{"compound": "Ti2Pd3", "space_group": "Cmcm", "method": "anisotropic Eliashberg theory in r2SCAN", "anisotropic Eliashberg Tc (r2SCAN, with any spin-orbit correction) [K]": 0.3}
{"compound": "sulvanite-type Cu3TaSe4", "space_group": "P-43m", "system": "(311) surface", "method": "DFT (r2SCAN)", "remark": "may be polar", "surface energy γ [J m⁻²]": 0.63}
{"compound": "Cd5OS4", "space_group": "I-4m2", "method": "Boltzmann equation in r2SCAN", "wave-like tunneling fraction of the lattice thermal conductivity at room temperature from the Boltzmann transport equation with r2SCAN [%]": 2.04, "lattice thermal conductivity anisotropy ratio κ_max/κ_min at room temperature (BTE, r2SCAN)": 1.54, "lowest directional κL at room temperature (r2SCAN) [W m⁻¹ K⁻¹]": 4.33, "mean relative phonon linewidth at room temperature (BTE, r2SCAN) [%]": 1.27, "direction-averaged lattice contribution to the thermal conductivity at room temperature from Boltzmann transport theory at the r2SCAN level [W m⁻¹ K⁻¹]": 5.89}
{"compound": "freieslebenite (AgPbSbS3)", "system": "gap: HSE06, wavelength: 589, thickness: 500", "method": "an independent-particle absorption spectrum (r2SCAN+rVV10, shifted to HSE06's gap)", "computed offset of the absorption edge above Eg [eV]": 0.30, "n(589 nm)": 3.75, "Δn(589 nm)": 0.294}
{"compound": "Sn3Ge", "space_group": "P-4m2", "method": "DFT (r2SCAN)", "G [GPa]": 29, "elastic modulus [GPa]": 72}
{"compound": "allochalcoselite (PbCu6O2(SeO3)2Cl5)", "method": "r2SCAN+U", "crystallographic density Dx [g/cm^3]": 4.54, "energy relative to competing phases [meV per atom]": -1, "measured": "density 4.606 g/cm³ (allochalcoselite, monoclinic, calculated from X-ray cell)"}
{"compound": "Ta3AlC4", "space_group": "Pm-3m", "method": "DFT (r2SCAN)", "intermediate principal plasma energy normalized to the largest": 1, "solar absorptance αs (flat surface) [%]": 45, "luminous transmittance in daylight (10 nm film) [%]": 46, "−ε′/ε″ (532 nm)": 0.00, "optical reflectance for 532 nm light [%]": 33, "reflectance difference between polarizations at 532 nm [points]": 0}
{"compound": "HfCr2", "space_group": "Fd-3m", "method": "DFT (r2SCAN)", "G [GPa]": 68, "elastic modulus [GPa]": 150}